DFT results

| Compound | System | Functional | Remark | Initial-state Zn 1s binding-energy shift (relative to its element's mean in the defect-free film) [eV] | Initial-state Zn 1s binding-energy shift (relative to the same atom without the defect) [eV] |
|---|---|---|---|---|---|
| a-InGaZnO4 cooled at a rate of 3 × 10¹² K/s | Zn atom (neighbours O at 1.91, 2.09 and 2.09 Å; H at 1.60 Å; nearest metal Ga at 2.82 Å; 1.6 Å from the defect) at an O vacancy holding one H (charge -1; as H on metal; the missing O was bonded to 2 In and 1 Zn; nearest metals In at 1.8 Å, In at 1.8 Å, Zn at 2.0 Å, Ga at 3.0 Å and Ga at 3.4 Å) | r2SCAN | not checked against measurements; a learned potential made the glass; metals trap two of the electrons, and in HSE06 such forms are almost never as stable as charge +1; without the cell's charged background, about 0.2 eV higher per unit of positive charge; with the core hole its sign may differ | 0.69 | 0.79 |
| amorphous In-Ga-Zn-O (In:Ga:Zn = 1:1:2) | Zn atom (bonded to 4 O; 3.92 Å from the defect) at an O vacancy (charge +2; the missing O was bonded to 1 In, 1 Ga and 2 Zn; nearest metals Zn at 1.7 Å, In at 2.3 Å, Ga at 2.5 Å, Zn at 3.1 Å and Zn at 3.3 Å) | r2SCAN | not checked against measurements; a learned potential made the glass; includes a lasting rearrangement of the glass; without the cell's charged background, about 0.2 eV higher per unit of positive charge; with the core hole its sign may differ | 0.18 | 0.52 |
| amorphous InZnO_x (In/Zn = 1/5) | Zn atom (bonded to 4 O; 3.99 Å from the defect) (the higher in shift of 2 such) at interstitial H (charge -1; as H on metal; nearest metals Zn at 1.6 Å, Zn at 1.7 Å, Zn at 2.7 Å, Zn at 2.7 Å and Zn at 2.8 Å) | r2SCAN | not checked against measurements; a learned potential made the glass; usually not the lowest form at this charge; without the cell's charged background, about 0.2 eV higher per unit of positive charge; with the core hole its sign may differ | 0.21 | 0.06 |
| amorphous In-Ga-Zn-O (In:Ga:Zn = 2:1:2) | Zn atom (bonded to 4 O; 3.61 Å from the defect) at interstitial H (charge -1; as H on metal; nearest metals In at 1.8 Å, In at 2.0 Å, In at 3.0 Å, Ga at 3.0 Å and Zn at 3.2 Å) | r2SCAN | not checked against measurements; a learned potential made the glass; usually not the lowest form at this charge; without the cell's charged background, about 0.2 eV higher per unit of positive charge; with the core hole its sign may differ | -0.41 | -0.08 |